Calculated properties

* c-boron nitride, C_N–O_N center, charge +1, spin 1/2, about C1 symmetry, nucleus: B with 3 N at 1.56 to 1.59 Å and 1 C at 1.57 Å, 1.57 Å from the atom with the most spin: r2SCAN on HSE06 geometries boron-11 quadrupole coupling constant (QCC) -1.28 MHz, Voronoi spin population of the atom 0.001 electrons
* C (Fd-3m), B on C's site next to Si on C's site, charge 0, spin 1/2, about C3v symmetry, nucleus: B with 3 C at 1.54 Å and 1 Si at 1.83 Å, part of the defect and with the most spin: r2SCAN on HSE06 geometries boron-11 quadrupole coupling constant (QCC) 1.46 MHz, Voronoi spin population of the atom 0.289 electrons
* 3C-silicon carbide (#216), B_C–P_Si center, 3C polytype, charge +1, spin 1/2, about Cs symmetry, nucleus: B with 1 P at 1.86 Å and 3 Si at 1.95 to 2.02 Å, part of the defect and with the most spin: r2SCAN on HSE06 geometries (remark: probably depends on the cell's size) boron-11 quadrupole coupling constant (QCC) 1.31 MHz, Voronoi spin population of the atom 0.272 electrons